Calculated properties

With r2SCAN meta-GGA, we obtain for the (110) surface of LaPt2SnP in P4/nmm (6.7 Å film) a mean distance to the nearest neighbour of 2.624 Å, a distance between the film's outermost nuclei of 4.868 Å and a shortest distance between two atoms of 2.292 Å.
Calculations on a (100) film of Sc2Pt5Zn (about 8 Å thick (on the ordered crystal's own axes), with Pd for the outermost Pt) with DFT (PBEsol) yield a mean distance to the nearest neighbour of 2.628 Å, a height between the outermost atoms of 7.589 Å and a distance from a replaced site to the nearest atom of the rest of the film of 2.566 Å.